With the study of doping limits (r2SCAN, against HSE06's band edges), we obtain for Cs2Ba2Zn3P4 in P-3m1 a p-type doping limit above the valence-band top of 0.89 eV and a n-type doping limit below the conduction-band bottom of -0.35 eV.
Calculations on a (101) slab of K4Cu3NiS5 in Pm with r2SCAN meta-GGA yield a surface energy of 0.24 J/m2.
With r2SCAN meta-GGA, we obtain for CeZr3C2N2 in R-3m (remark: the magnetic order is undecided) a largest atomic moment of 0.44 μB, a magnetisation of 0.00 T, a size of the spin polarisation at Fermi level of 0.00 % and a lead of parallel spins over the best other order of -3 meV per magnetic atom.
Calculations on Cs2TeO4 (caesium tellurate) in Pnma with r2SCAN meta-GGA yield a bulk modulus of 21 GPa.
Calculations on a (001) slab of Sr3Sc2N4 in Pnna with r2SCAN meta-GGA yield a surface energy of 0.72 J/m2.
Calculations on CsLi4BaSrLaAl12N16 in I-4 with r2SCAN meta-GGA yield a bulk modulus of 136 GPa.
Calculations on LaPI in C2/m with vdW-DF3-opt2 yield a density of 4.95 g/cm³ and an energy above competing phases of 74 meV/atom.
Calculations on Cs2Ba25Ti2O28 in I4mm with r2SCAN+rVV10 yield a density of 5.67 g/cm³, an energy above competing phases of 27 meV/atom, a cohesive energy of 5.36 eV/atom and a states at Fermi level of 0.08 per eV per atom.
Calculations on Ni5Zn3GaAs in R3m with r2SCAN+rVV10 yield a net magnetic moment of 0.00 μB/atom.
Calculations on HfTaMn4 in P-6m2 with r2SCAN meta-GGA yield a formation energy of -0.14 eV/atom.
With r2SCAN meta-GGA, we obtain for V2W4O17 in P2/m a shear modulus of 39 GPa and a Young's modulus of 96 GPa.
Calculations on Ba2YIn2O3 in P4/nmm with r2SCAN meta-GGA yield a net magnetic moment of 0.00 μB/atom.
With r2SCAN+rVV10, we obtain for Cd4(SH)S3Br in P21/m a formation energy of -0.72 eV/atom.
With HSE06 hybrid DFT, we obtain for GeTeO5 in P21/c (carriers: electrons) a least vertical distance from the electrons' band to the next, near its edge, in HSE06, up to 5 eV of 1.58 eV.
Calculations on Fe11Ti(PO4)8 in P-1 with r2SCAN+U yield a density of 3.90 g/cm³ and an energy above competing phases of 24 meV/atom.
Calculations on CuZnSc2GaO6 in C2/m with HSE06 hybrid DFT yield a calculated least direct gap of 3.10 eV.
Calculations on ordered In0.8Al0.2As in R3m with HSE06 hybrid DFT yield a volume of 27.3 Å³/atom.
Calculations on MgIn2S4 in Fd-3m with r2SCAN+rVV10 yield a calculated band gap of 2.16 eV.
With r2SCAN meta-GGA, we obtain for Y8Rh3Pd21 in P4mm a density of 9.91 g/cm³, an energy above competing phases of 18 meV/atom, a cohesive energy of 5.06 eV/atom and a states at Fermi level of 0.39 per eV per atom.
With r2SCAN meta-GGA, we obtain for PtRhO2 in P63/mmc a calculated band gap of 0.00 eV.
With r2SCAN linear response, we obtain for FeB (iron monoboride) in Cmcm (transition: Curie) a mean-field Curie temperature by linear response of 1165 K, a Curie-Weiss temperature by linear response of 1165 K and a magnon bandwidth by linear response of 568 meV. In experiments on FeB (Pnma), the Curie-Weiss temperature is 625 K.
With r2SCAN meta-GGA, we obtain for Zr2Ti19Al39 in Pmmm a largest atomic moment of 0.51 μB and a size of the spin polarisation at Fermi level of 2 %.
With r2SCAN+rVV10, we obtain for CsHf2OTe2 in P4/mmm a density of 7.75 g/cm³, an energy above competing phases of 97 meV/atom, a cohesive energy of 5.31 eV/atom and a states at Fermi level of 0.21 per eV per atom.
With r2SCAN meta-GGA, we obtain for the He interstitial in Hf5Ga3 in P63/mcm a change of the cell's net moment with one He atom added of 0.00 μB.
Calculations on InGa3Se5 in I212121 with r2SCAN+rVV10 yield a density of 5.18 g/cm³, an energy above competing phases of 85 meV/atom and a cohesive energy of 3.41 eV/atom.
With r2SCAN+rVV10, we obtain for Pt2Cu in C2/m a bulk modulus of 247 GPa.
With r2SCAN meta-GGA, we obtain for Ba4Sr3LaIr4Ta4O24 in P-43m a net magnetic moment of 0.00 μB/atom.
With HSE06 with spin-orbit coupling, we obtain for Bi2SbSe3 in P-3m1 a calculated band gap of 0.00 eV.
Calculations on Sc4AsSe4 in I4/m with r2SCAN meta-GGA yield a calculated band gap of 0.00 eV.
With the study of a defect in DD-RSH-CAM (with r2SCAN's lattice and size correction), we obtain for interstitial H in cubic spinel Zn2GeO4 in Fd-3m a formation energy of interstitial H⁺ at the valence-band top, from H2 gas, by DD-RSH-CAM of -2.69 eV.
Calculations on Y2ZrO4F2 in P-3m1 with r2SCAN+rVV10 yield a density of 5.58 g/cm³, an energy above competing phases of 45 meV/atom and a cohesive energy of 7.16 eV/atom.
Calculations on a (101) slab of SrLaCdNbO6 in P21 with r2SCAN meta-GGA yield a surface energy of 1.23 J/m2.